r²SCAN gives Zn_Al at the unstable stacking fault along the 1/6[11-2] slip path on (111) in Al (Fm-3m, #225) a shortest interatomic distance from Zn at the site adjacent to the fault plane (closest site) of 2.773 angstrom, a distance between Zn and its closest neighboring atom, far from the fault of 2.818 angstrom and a ΔV_rel at a site remote from the fault plane of -1.1 Å3.
r²SCAN predicts that an extra Zn atom in hydrogenated amorphous silicon nitride (SiN:H) with 20% H (charge 0, mean over cells' lowest sites) (remark: this method missed its lab check; the glass is a bond-switching model; the guest binds to a flaw of the glass in some cells) has a d_NN of Zn of 1.54 angstrom.
r²SCAN predicts that an isolated Zn atom dissolved in borosilicate glass (B/Si = 4/15) (charge +2, mean over cells' lowest sites) (remark: this method missed its lab check; the glass is a bond-switching model) has a d_NN of Zn of 1.99 angstrom.
r²SCAN predicts that an added zinc atom in densified amorphous SiO2 (charge 0, mean over cells' lowest sites) (remark: this method missed its lab check; the glass is a bond-switching model) has a d_NN of Zn of 2.47 angstrom.
GGA-PBEsol predicts that Zn on Mo's site at the ⟨100⟩ edge dislocation in Mo (Im-3m) (Burgers vector ⟨100⟩, line along ⟨011⟩, glide plane (011), one defect per 8.9 Å of line) has a Zn nearest-neighbour distance at the dislocation core of 2.52 angstrom, a q_Löwdin(Zn) at the dislocation core of 1.07 e, a separation between the most favourable binding site and the centre of the dislocation core of 1.6 angstrom and an excess Voronoi volume of the lowest-energy site, evaluated in the undecorated dislocation core of -6.2 %.
r²SCAN predicts that an interstitial Zn solute atom in organically modified silicate glass (SiCOH) with two methyl groups to every three Si (charge 0, mean over cells' lowest sites) (remark: this method missed its lab check; the glass is a bond-switching model) has a d_NN of Zn of 2.75 angstrom.
r²SCAN gives an additional Zn atom in phosphosilicate glass (PSG) containing one P atom for every eight Si atoms (charge +1, mean over cells' lowest sites) (remark: this method missed its lab check; the glass is a bond-switching model) a d_NN of Zn of 1.96 angstrom.
r²SCAN gives a single Zn impurity atom in amorphous BN with sp² bonding (charge +2, mean over cells' lowest sites) (remark: this method missed its lab check; the glass is a bond-switching model) a d_NN of Zn of 1.88 angstrom.
r²SCAN predicts that Zn on an interstitial site at the 90° Lomer dislocation in Si (Fd-3m, #227) (Burgers vector 1/2⟨110⟩, line along ⟨110⟩, glide plane (001), core structure: 5/7 ring, one defect per 15.4 Å of line) (remark: the crystal between the cell's cores is strongly sheared) has a distance between zinc and its closest atom in the bulk, charge +1 of 2.46 angstrom, a Löwdin charge of Zn in the bulk, charge state +1 of 1.24 e and a m_Hirshfeld(Zn) in the bulk, q = +1 of 0.15 μ_B.
r²SCAN predicts that an excess Zn atom in non-crystalline Al3O3N (charge +2, mean over cells' lowest sites) (remark: this method missed its lab check; a learned potential made the glass) has a d_NN of Zn of 1.94 angstrom.
GGA-PBEsol predicts that Zn_Ir at the 60° 1/2⟨110⟩ dislocation in Ir (Fm-3m, #225) (Burgers vector 1/2⟨110⟩, line along ⟨110⟩, glide plane (111), one defect per 8.1 Å of line) has a shortest interatomic distance to Zn in the bulk crystal of 2.71 angstrom and a Lowdin charge of Zn, bulk of 1.04 e.
r²SCAN gives an excess Zn atom in non-crystalline LaAlO3 (charge +1, mean over cells' lowest sites) (remark: this method missed its lab check; a learned potential made the glass) a d_NN of Zn of 1.91 angstrom.
r²SCAN gives an extra zinc atom in amorphous SiO2 with an OH content of one group per six Si atoms (charge +2, mean over cells' lowest sites) (remark: this method missed its lab check; the glass is a bond-switching model) a d_NN of Zn of 2.02 angstrom.